DFT results

Compound  Symmetry  Case  Method  Remark  Surface energy σ [J/m2]
Cs3Au2Br(110) surface  P4/mmm, tetragonal  11.9 Å film  vdW-DF2  doubtful: it includes the strain energy of another functional's geometry  0.22
Hf2ZrIrN  Cmcm  (110) surface, 9.3 Å film  r²SCAN+rVV10+SOC  doubtful: it includes the strain energy of another functional's geometry  2.53
RhNbO4(001) surface  P2/c, monoclinic  5.1 Å film  vdW-DF-cx  doubtful: it includes the strain energy of another functional's geometry  1.63
BaMgBiH(11-20) surface  P3m1, trigonal  9.6 Å film  PET-OMAD-S (machine-learned potential)  -  0.57
Au3Al2(10-11) surface  R-3m, rhombohedral  10.5 Å film  r²SCAN+D4  -  1.17
HgZn4STe4(11-20) surface  R3m, rhombohedral  4.3 Å film  DFT-PBEsol  -  0.19
Ba2PtPd  P21/m  (100) surface, 17.1 Å film  DFT-PBEsol  -  0.64
YScN2(001) surface  I4_1/amd, tetragonal  13.9 Å film  MS2  doubtful: it includes the strain energy of another functional's geometry  1.21
wurtzite MgS(11-20) surface  -  14.1 Å film  DFT (LDA)  doubtful: it includes the strain energy of another functional's geometry  0.73
Ag2In2Sn  P4/mbm  (101) surface, 9.1 Å film  PET-MAD-S 1.6 (machine-learned potential)  -  0.52
BaIrAlO6(11-20) surface  P312, trigonal  7.6 Å film  TM  doubtful: it includes the strain energy of another functional's geometry  0.85
NaCd4As3  R-3m  (11-20) surface, 8.9 Å film  DFT (LDA)  doubtful: it includes the strain energy of another functional's geometry  0.58
Y6RhZn5(010) surface  Cmmm, orthorhombic  14.8 Å film  HISS  doubtful: it includes the strain energy of another functional's geometry  1.23
YbCdSn(10-10) surface  P-62m, hexagonal  6.5 Å film  DFT-HSE06  doubtful: it includes the strain energy of another functional's geometry  0.97
LaYS3(010) surface  P2_1/m, monoclinic  11.9 Å film  r²SCAN+SOC  doubtful: it includes the strain energy of another functional's geometry  0.90
CoAuSn4(101) surface  P4/mmm, tetragonal  11.1 Å film  DFT-PBEsol  -  0.59